First-principles data

Compound, Space group, System, Method, Remark, Result
In2O3, -, "Cl diffusing interstitially, bixbyite, q=+1", HSE06, this method missed its lab check, activation energy for 3D migration 1.46 eV
TiO2, -, "Na migration by the interstitial mechanism, anatase, charge +1", HSE06, this method missed its lab check, activation energy for 3D migration 0.49 eV
O2Sn, P4_2/mnm, "diffusion of the Ti_Sn-V_Sn complex, rutile, q=-4", r2SCAN, -, migration barrier along [0 0 1] 3.20 eV; highest TS energy among impurity hops 2.43 eV; upper bound on the 3D migration barrier 3.64 eV
CSi, -, "N diffusing interstitially, 4H, q=0, unpaired electrons: 1", RPA+ on r²SCAN's orbitals, The program warned of lost_moment; this method missed its lab check, hopping barrier within the (0 0 1) plane 2.42 eV
GeO2, P3121, "C migration by the vacancy mechanism, α-quartz, on O's site, paired with a vacancy of O, charge 0, unpaired electrons: 2", HSE06, -, migration barrier for 3D diffusion 2.76 eV; highest TS energy among impurity hops 2.54 eV
Al2O3, R-3c, "Cl diffusing interstitially, corundum, q=+1", HSE06, -, migration barrier for 3D diffusion 1.69 eV
O2Zr, -, "F diffusing interstitially, monoclinic, q=-1", HSE06, "The lowest form's or the saddle's largest moves, in the smaller cell and then in HSE06, add up to over 0.8 Å, so HSE06's value is less sure; this method missed its lab check", hopping barrier within the (1 0 0) plane 1.27 eV
AlAs, F-43m, "C diffusing interstitially, zinc-blende, q=-2", r2SCAN, -, migration barrier for 3D diffusion 0.94 eV
InP, F-43m, "Li diffusing interstitially, zinc-blende, q=+1", HSE06, -, migration barrier for 3D diffusion 0.62 eV
AsGa, -, "He diffusing interstitially, zinc-blende, q=0", CCSD(T) embedded in RPA+, "The region's orbitals weren't clearly set apart from the rest in both structures, so the two regions may not be alike", activation energy for 3D migration 0.69 eV
BN, F-43m, "Cr diffusing interstitially, zinc-blende, q=+2, unpaired electrons: 2", r2SCAN, -, migration barrier for 3D diffusion 2.30 eV
AsB, -, "P diffusing interstitially, zinc-blende, q=+1", r2SCAN, this method missed its lab check, activation energy for 3D migration 1.42 eV